formula  space group  case  theory  remark  result
SiGe  P-3m1  +4.5% biaxial strain in the (0001) plane  GFN1-xTB (tight binding)  -  volume 24.8 Å³ per atom
LaTi2Ga2Sb  P4mm  at 2 GPa  DFT (PBE)  doubtful  density of states within about 0.2 eV of the Fermi level 0.857 states/eV per atom
VRuNiSi  I-4m2  at 16 GPa  DFT (PBE)  -  lattice constant a 4.171 Å; lattice constant c 5.432 Å; density 8.393 g/cm³; mean distance to the nearest neighbour 2.489 Å; mean distance from the Ru site to its 10 nearest neighbours 2.534 Å
NbMnP  Pnma  -  DFT (PBEsol)  -  magnetic moment 0.35 μB per atom
NiCuAl2  P4/mmm  -  DFT (PBEsol)  -  bulk modulus 154 GPa
Zr3Ti2Si3  P63/mcm  -  DFT (PBE)  -  density of states within about 0.4 eV of the Fermi level 0.610 states/eV per atom
Ga5PAs4  R3m  -  DFT (PBEsol)  -  electron effective mass 0.03 electron masses
TiMo4Cr3N8  P3m1  (0001) plane strained biaxially by -4.5%  DFT (PBEsol)  -  volume 8.5 Å³ per atom